According to HISS, the (010) Y2LuScO6 surface (P2_1/c) (film 10.9 angstroms in thickness) (remark: doubtful: it includes the strain energy of another functional's geometry) has a surface energy of 1.52 J/m².
According to HSE06, the (001) surface of ScZr8 (I4/mmm) (4.4 Å film) (remark: doubtful: it includes the strain energy of another functional's geometry) has a surface energy of 1.26 J/m².
According to HSE06, the (100) LaScRhSi2 surface (I-4m2) (film 8.3 angstroms in thickness) (remark: doubtful: it includes the strain energy of another functional's geometry) has a surface energy of 1.65 J/m².
At the HSE06 level, the (101) Pd3CuGa2 surface (P4/mmm) (film 11.7 angstroms in thickness) (remark: doubtful: it includes the strain energy of another functional's geometry) shows a surface energy of 1.46 J/m².